Calculated properties

Al3GaN3Sb [#156] | SCAN (remark: doubtful: it includes the strain energy of another functional's geometry) | enthalpy of formation -1.07 eV atom⁻¹
chromium telluride (Cr5Te4) [#87] | PBEsol | enthalpy of formation 0.02 eV atom⁻¹
HfPdCu [I4mm] | r2SCAN+rVV10 | enthalpy of formation -0.55 eV atom⁻¹
MoRh3Pt4 intermetallic [#139] | vdW-DF (remark: doubtful: it includes the strain energy of another functional's geometry) | enthalpy of formation -0.10 eV atom⁻¹
calcium magnesium platinum germanide (Ca2MgPt4Ge3) [#115] | PBEsol | enthalpy of formation -0.82 eV atom⁻¹
Pd6NiGa intermetallic [#123] | PET-OMat-S (machine-learned potential) | enthalpy of formation -0.21 eV atom⁻¹
CoRu5Sn6 [C2/m] | PBEsol | enthalpy of formation -0.03 eV atom⁻¹
Y4SnSiS2 [I-4m2] | HSE06 | enthalpy of formation -1.53 eV atom⁻¹
ordered ZnS0.75Te0.25 [#6] | PET-OMat-S (machine-learned potential) | enthalpy of formation -0.68 eV atom⁻¹
YCu2As2 [P-3m1] | HSE06 (remark: doubtful: it includes the strain energy of another functional's geometry) | enthalpy of formation -0.72 eV atom⁻¹
Ir4CoAl5 intermetallic [#123] | MS2 (remark: doubtful: it includes the strain energy of another functional's geometry) | enthalpy of formation -0.91 eV atom⁻¹
Mo2NO5Pb2 [#123] | LDA (remark: doubtful: it includes the strain energy of another functional's geometry) | enthalpy of formation -1.71 eV atom⁻¹
V2FePd5 [P-4m2] | PBEsol (remark: doubtful) | enthalpy of formation -0.20 eV atom⁻¹
GeNiSiZr2 [#12] | HSE06 | enthalpy of formation -0.97 eV atom⁻¹
copper silicide (Cu5Si) [#189] | PBEsol | enthalpy of formation -0.09 eV atom⁻¹
ZrMnCoSn intermetallic [#216] | BEEF-vdW | enthalpy of formation -0.20 eV atom⁻¹
sodium hafnium nitride (NaHf2N3) [#164] | RPA@r2SCAN (remark: doubtful: it includes the strain energy of another functional's geometry) | enthalpy of formation -1.56 eV atom⁻¹
hafnium telluride (HfTe5) [#63] | r2SCAN+D3(BJ) | enthalpy of formation -0.51 eV atom⁻¹
indium titanium oxide (In2Ti2O7) [#12] | PBEsol | enthalpy of formation -2.45 eV atom⁻¹
copper nickel selenide (CuNi2Se4) [#12] | MACE-MPA-0 (machine-learned potential) | enthalpy of formation -0.22 eV atom⁻¹
CaIr2In9 intermetallic [#191] | MACE-MPA-0 (machine-learned potential) | enthalpy of formation -0.19 eV atom⁻¹
Pb4N2HCl [R-3m] | PET-OMAD-S (machine-learned potential) | enthalpy of formation 0.20 eV atom⁻¹
ZrHfCu intermetallic [#107] | PBEsol | enthalpy of formation -0.16 eV atom⁻¹
ordered Mg0.5Zn0.5Se [#39] | MS2 (remark: doubtful: it includes the strain energy of another functional's geometry) | enthalpy of formation -1.00 eV atom⁻¹